{"formula": "gas-phase conversion of CoCl2 to Co(SiH3)Cl via silylation by SiH4 with release of HCl", "xc": "ωB97M-V//ωB97X-D3(BJ)", "remark": "not checked against measurements", "reaction enthalpy at 298 K [kJ/mol]": 142.9, "Gibbs energy of reaction at 100 °C and 1 bar [kJ/mol]": 135.9, "Gibbs energy of reaction at 200 °C and 1 bar [kJ/mol]": 133.8, "Gibbs energy of reaction at 300 °C and 1 bar [kJ/mol]": 131.7, "Gibbs energy of reaction at 400 °C and 1 bar [kJ/mol]": 129.4}
{"formula": "substitutional La on the Hf site with a paired O vacancy at the 180° domain boundary on the (010) plane in polar Pca2₁ Hf0.5Zr0.5O2", "case": "wall propagation by O passage through the cation plane, tetragonal mode flipped with zero polar-layer shift (local Pbca stacking), (001)-layered cations, total defect charge +1, sites (0, 0, 0) and (-0.25, -0.25, 0.25) of the nonpolar prototype cell, 3-fold O site, areal pair density 1/(53 Å²)", "xc": "r²SCAN on r²SCAN+rVV10 geometries", "remark": "not checked against measurements", "barrier for the same area of wall without the defect [eV]": 0.774}
{"formula": "bare Mo(110) substrate", "case": "ordered monolayer of the alkyne C6H10 (R-C≡CH → RCC* + ½ H2, R = butyl), coverage 3.58 molecules nm⁻², 1 per surface cell", "xc": "BEEF-vdW on rev-vdW-DF2 geometries", "remark": "not checked against measurements", "reaction energy per molecule (from the uncoated surface and the gas, negative if favourable) [eV]": -3.23, "work function of the uncoated surface [eV]": 4.79}
{"formula": "a free-standing (112) film of 8 cation layers cut from tetragonal (P42/nmc) HfO2", "case": "indexed on a 3.6 × 3.6 × 5.2 Å cell, with 2 H2O taken up on each face per 36 Å² cell", "xc": "one-shot HSE06 on r²SCAN+rVV10 orbitals and geometries", "remark": "not checked against measurements", "energy of the crystal that it was cut from relative to the bulk monoclinic (P21/c) phase [meV per cation]": 155.5}
{"formula": "4H-SiC", "sg": "No. 186", "case": "diffusion of the Bi_Si-Va_Si complex, path: the lowest for long-range travel within one plane, charge -2", "xc": "DFT (r2SCAN)", "remark": "not checked against measurements", "migration barrier [eV]": 3.15}
{"formula": "slab of GaN with Si3N4-covered polar faces", "case": "N atom (bonded to 2 Si at 1.74 to 1.75 Å and 1 Ga at 1.92 Å; 3.0 Å from the defect's centre; 1.1 Å into the amorphous Si3N4 from the interface at the Ga face (0001) of GaN) at an N vacancy (charge 0; spin moment 1 μB; 1.4 Å into the GaN from the interface at the Ga face (0001) of GaN) in a stack", "xc": "r²SCAN ΔSCF on HSE06 geometries", "remark": "atoms' shifts narrowly missed their lab check; one small model of the interface; the mean of any spin-split line", "core-level N 1s binding-energy shift (relative to the same atom without the defect) [eV]": -0.07}
{"formula": "clean Si0.75Ge0.25(001)-2×1", "case": "band of the Si-H stretch of SiH bonded to Ge and two Si (one mode per cell) at the reacting site after the step GeH4(g) → GeH3* + H* (at the two atoms of one dimer (bare Si and bare Si)), cell area 2.4 nm²", "xc": "DFT-PBEsol", "remark": "not checked against measurements; the product may have lower forms; rough, from few k-points", "infrared intensity (per cell, summed over both in-plane directions) [km/mol]": 19}
{"formula": "FeI2(CO)2⁺ (isomerized) + CO + 2e⁻ channel in electron-impact ionization of gas-phase FeI2(CO)3", "xc": "ωB97M-V//ωB97X-D3(BJ)", "remark": "not checked against measurements; a ground state's spin is unsure; spin-contaminated", "thermochemical threshold energy at 0 K [eV]": 8.80}
{"formula": "gaseous AlH(nPr)", "case": "name: hydrido(propyl)aluminium", "xc": "B2GP-PLYP-D3(BJ)//ωB97X-D3(BJ)", "adiabatic ionization energy [eV]": 6.24}
{"formula": "TiN (100), bare", "case": "reaction MoOCl4 → MoOCl3* + Cl* at a full inhibitor layer of pyridine (bound by pyridine → C5H4N* + ½ H2; 4.5 per nm²), less one molecule per cell,, 1.78 nm² supercell", "xc": "r²SCAN+rVV10", "remark": "not checked against measurements", "reaction energy (from the separated reactants to the adsorbed products) [eV]": -2.74}
{"formula": "CO on bare C54-phase TiSi2(001)", "case": "adsorbed as the whole molecule, 0.64 per square nanometre", "xc": "RPBE", "remark": "not checked against measurements; the thin slab distorts; the surface is metastable, as it has a lower form", "adsorption energy (negative if bound) [eV]": -1.37}
{"formula": "Si-terminated C11b MoSi2(101) with a flat, clean surface", "case": "cut with its top layer 0.98 Å above the next (Si) layer, primitive surface cell", "xc": "LAK + Boltzmann transport", "remark": "the same calculation in r2SCAN missed its lab check on pure metals", "diffuseness 1 - p of electron scattering (share of drift momentum lost, 0 if specular)": 0.562, "added resistivity times thickness per surface of a thick film (averaged over current directions) [μΩ cm nm]": 71.41, "added resistivity times thickness per surface of a thick film (current along [010]) [μΩ cm nm]": 3.62, "added resistivity times thickness per surface of a thick film (current along [10-1]) [μΩ cm nm]": 136.27, "diffuseness 1 - p of electron scattering (share of drift momentum lost, 0 if specular) (before relaxation)": 0.561, "added resistivity times thickness per surface of a thick film (if it were fully diffuse) [μΩ cm nm]": 127.16}
{"formula": "polar orthorhombic (Pca21) HfO2 with La on 6.25% of the cation sites and Nb on 6.25% of the cation sites", "case": "stress-free, one quasi-random Hf28La2Nb2O64 cell, single domain, axis 1 the long one and 3 along the polarization as counted from fluorite", "xc": "hybrid DFT (HSE06)", "remark": "not checked against measurements", "piezoelectric constant d33 [pm/V]": -2.0, "piezoelectric constant d31 [pm/V]": -6.5, "piezoelectric constant d32 [pm/V]": -1.1, "piezoelectric constant d15 [pm/V]": -4.7, "piezoelectric constant d24 [pm/V]": 6.3, "piezoelectric constant d33,f of a clamped film (along c) [pm/V]": -3.93}
{"formula": "solid Zn(tmeda)(C3H9SSi)2 (C3H9SSi has SMILES C[Si](C)(C)[S-])", "case": "molecular crystal, C2/c, Z = 6 (primitive cell), ordered model of the disordered structure", "xc": "r²SCAN-D4//rev-vdW-DF2", "remark": "the same calculation in rev-vdW-DF2 missed its lab check on differences between like compounds", "static sublimation energy (no vibrations) [kJ/mol]": 125.6, "sublimation enthalpy at 298 K (estimated as the static energy minus 2RT) [kJ/mol]": 120.7, "D4 dispersion part of the static sublimation energy [kJ/mol]": 76.4}
{"formula": "gaseous Te(SiMe3)2", "case": "name: bis(trimethylsilyl)tellurium", "xc": "binary-encounter-Bethe (BEB) theory on Hartree-Fock orbitals with an ωB97M-V threshold", "remark": "not checked against measurements", "peak total electron-impact ionization cross section [Å²]": 29.3, "electron energy at the peak of the ionization cross section [eV]": 66}
{"formula": "2×2 adatom structure of clean Si(111)", "case": "reaction Si2H6(g) → Si2H5* + H* (dissociative adsorption; Si2H5 goes to the Si rest atom and H to the Si adatom) at an adatom and the nearest rest atom (bare Si and bare Si), 1.54 nm² surface cell", "xc": "r²SCAN+rVV10", "Si-Si distance at the transition state (a bond that the reaction forms) [Å]": 2.71, "H-Si distance at the transition state (a bond that the reaction forms) [Å]": 1.84, "Si-H distance at the transition state (a bond that the reaction breaks) [Å]": 1.69, "lower bound on the transition state's imaginary frequency [cm-1]": 330}